Compound & Symmetry & Case & Functional & Remark & Equilibrium log₁₀[c$_{pair}$/(c$_{1}$ c$_{2}$)] in dilute solution at 100 °C (c$_{1}$ and c$_{2}$ for unpaired atoms, all concentrations per host atom) & Equilibrium log₁₀[c$_{pair}$/(c$_{1}$ c$_{2}$)] in dilute solution at 400 °C (c$_{1}$ and c$_{2}$ for unpaired atoms, all concentrations per host atom) \\
\hline
cubic molybdenum & Im$\bar{3}$m & Si_Mo–F_Mo pair (with F off-center), supercell with 108 lattice sites & RPBE on rescaled r2SCAN geometries & not checked against measurements; may include binding to the vacancy beside F; only an order of magnitude, with no vibrational entropy & 4.8 & 3.0 \\